DFT results

Task: estimate the GGA-PBE result for magnesium zirconium trioxide (Cm, no. 8) (-2.4% (001) biaxial strain) (remark: doubtful).
Answer: CBM effective mass 1.55 m_e

Q: What does r²SCAN give for NaFeSn₂O₆ (C2/c, no. 15) (+1.6% biaxial strain in (001), no Poisson relaxation) (remark: not the ground state; doubtful)?
A: The mh* (harmonic average over directions) is 2.962 m_e.

Task: estimate the r²SCAN result for a two-dimensional crystal of ZrSnS₄.
Answer: ionization potential 6.9 eV

Task: estimate the PBE+U result for Co₂Bi₂Cr₂O₉ (P2₁/c, no. 14).
Answer: largest local spin magnetic moment μ_spin 2.690 μ_B

Q: What does PET-OMat-S (machine-learned potential) give for MoGa2B2 (Imm2)?
A: The Hill-averaged shear modulus GH is 48.04 GPa, the polycrystalline Young's modulus (Hill) is 129.9 GPa, the isotropic Poisson ratio (VRH) is 0.352, the polycrystalline longitudinal elastic wave velocity vl is 5.584 km/s, the isotropic aggregate VS is 2.668 km/s and the elastic-constant Debye temperature TD is 383.4 K.

Task: estimate the GGA-PBEsol result for ZrAu (Pm3̄m, no. 221) (remark: doubtful).
Answer: mean density of states in a window of roughly ±0.2 eV centred on EF 1.330 states/eV per atom

Q: What does GGA-PBE give for fluorite zirconium oxide?
A: The lattice constant a is 5.122 Å, the volumetric mass density is 6.092 g/cm³, the mean nearest-neighbour distance is 2.218 Å and the d_min(Zr–any atom) is 2.218 Å.
Experiment gives it a = 5.27 Å (cubic fluorite, high-temperature phase) and a density of 5.89 g/cm³ (cubic, single crystal).

Task: estimate the MACE-MPA-0 (machine-learned potential) result for Ge₃SiO₈ (Cmmm, no. 65).
Answer: enthalpy of formation -2.0 eV/atom